First-principles data

PBE+D3 gives Cd4SnGeSi2N8 (P1) an average electron effective mass of 0.19 m_e.
LDA gives Y2InN3 (P-3m1) an average electron effective mass of 0.27 m_e.